Simulation summary

| compound | case | theory | remark | result |
|---|---|---|---|---|
| SrTiO3-based perovskite alloy with 1 Nd on the Sr sublattice and 1 Al on the Ti sublattice per 8 formula units | one quasi-random cell, stress-free, space group P1, pseudocubic axes a ≤ b ≤ c | PBEsol on r2SCAN+rVV10 geometries | not checked against measurements | mean Born effective charge of Sr along a 2.56 e; mean Born effective charge of Sr along b 2.57 e; mean Born effective charge of Sr along c 2.57 e; mean Born effective charge of Nd along a 3.90 e; mean Born effective charge of Nd along b 4.18 e; mean Born effective charge of Nd along c 4.21 e |
| Ruddlesden-Popper-type Sr5Ti4O13 with calcium substituting for 1 of the strontium atoms in 2 formula units | stress-free, space group P1, the ideal Ruddlesden-Popper cell's axes a ≤ b | PBEsol on r2SCAN+rVV10 geometries | not checked against measurements | mean Born effective charge of Sr along a 2.49 e; mean Born effective charge of Sr along b 2.49 e; mean Born effective charge of Sr along c 2.60 e; mean Born effective charge of Ca along a 2.33 e; mean Born effective charge of Ca along b 2.40 e; mean Born effective charge of Ca along c 3.08 e |